Computed values

crystal; space group; functional; energy offset ΔE to the next same-spin valence band [eV]
Ba2TmCu3O6; P4/mmm; DFT-r2SCAN; 0.00